| compound | space group | case | theory | remark | result |
|---|---|---|---|---|---|
| tetragonal FeCo₈Se₃S₅ | I4mm, no. 107 | - | PET-OMat-S (machine-learned potential) | - | mean atomic volume 14.9 A^3/atom |
| ThCd3 | P63/mmc | (0001) surface, 7.3 Å film | r²SCAN+SOC | doubtful | DOS within ~0.2 eV of EF 0.728 states/eV per atom |
| SnSi5 | Fmm2 | - | DFT-PBEsol | - | length of lattice vector a 3.958 Å; unit-cell edge length b 9.553 Å; unit cell dimension c 29.72 Å |
| Mo2Se3Te | P3m1 | neutral Mo vacancy (next to 3 Se and 3 Te), 24-atom cell, from the pure elements | r²SCAN+rVV10 | doubtful: it includes the strain energy of another functional's geometry | E_f 3.90 eV |
| tetragonal ZrV₂ | I4₁/amd, no. 141 | Na_{Zr} center, under +2.4% of biaxial strain in the (001) plane, 1 in 8 | DFT-PBEsol | - | substitutional energy 2.98 eV |
| hexagonal Pd₂Si(101̄0) slab | - | 11.1 Å film | DFT-r2SCAN | doubtful: it includes the strain energy of another functional's geometry | surface energy σ 1.56 J/m2 |
| tetragonal Sr₂GaTaO₆ | I4/m, no. 87 | Cl_{O} center (6-fold site), 1 in 24 | MACE-MPA-0 (machine-learned potential) | - | substitutional energy 3.53 eV |
| triclinic SnGeSi₂O₈ | P1, no. 1 | - | HSE06@PBE | - | theoretical bandgap 5.03 eV |
| Ga5P4Sb | Imm2 | (100) surface, 6.0 Å film | HSE06@PBE | - | electron affinity 4.63 eV |
| rhombohedral Zn₂SnGeS₆ | R3, no. 146 | - | PBE+D3(BJ) | doubtful: the cell and its end members may not have kept one structure | E_mix (ref. ZnSnS₃ and ZnGeS₃, both R3c) 5.218 meV per atom |
| monoclinic RuCoSi₂(001) slab | P2₁, no. 4 | 9.1 Å film | DFT-PBEsol | - | DOS within ~0.2 eV of EF 0.469 states/eV per atom |
| Ge3Si3N8 | Imm2 | - | DFT-PBE | - | theoretical width of the largest electronic gap close to EF 2.096 eV; theoretical energy separation between the highest filled and lowest empty states 2.096 eV |